First-principles data

[WC] CsPbI3 [#63]: computed VBM–CBM gap = 2.34 eV
[HSE06] TiRuAl2 [#216], +1.5% biaxial strain in the (111) plane: computed VBM–CBM gap = 0.69 eV
[TASK] WRh2Ga [#139]: computed VBM–CBM gap = 0.00 eV
[HSE06] chalcopyrite AgInS2 [I-42d], +1.5% biaxial strain in the (001) plane: computed VBM–CBM gap = 1.54 eV; vs experiment: unstrained AgInS2 (chalcopyrite, I-42d): band gap = 1.87 eV (direct)
[HSE06] ZrTaSnS6 [Cm]: computed VBM–CBM gap = 0.00 eV
[HSE06] TiZrCN [R3m], -0.8% uniaxial strain along [1-100]: computed VBM–CBM gap = 0.00 eV
[r2SCAN] Y3ScGa4 [Im-3m]: computed VBM–CBM gap = 0.00 eV
[r2SCAN] Ga6Al2N5Sb3 [#160]: computed VBM–CBM gap = 0.00 eV
[PBEsol] Ti2Ta2Ru2Co3Ni3 [#1]: computed VBM–CBM gap = 0.00 eV
[EV93] LaAlF6 [#225], +2% uniaxial strain along [110], other dimensions held: computed VBM–CBM gap = 6.09 eV
[BLYP] Sc3Ni [Cmcm], -3% biaxial strain in the (001) plane: computed VBM–CBM gap = 0.00 eV
[DD-RSH-CAM] monoclinic InNbO4, +2% biaxial strain in the (001) plane, other dimensions held: computed VBM–CBM gap = 5.58 eV
[LDA] IrGe [#62], at 6 GPa: computed VBM–CBM gap = 0.00 eV; vs experiment: IrGe (B13, MnP type, Pnma) at ambient pressure: band gap = 0 eV (a metal, no gap)
[r2SCAN] RuRhPtAl [F-43m], on the lattice of RuCoPtAl: computed VBM–CBM gap = 0.00 eV
[TASK] Cu2Ga4S6IBr [#1], at 6 GPa: computed VBM–CBM gap = 1.86 eV
[HSE06] Pb3GeO5 [#215]: computed VBM–CBM gap = 2.46 eV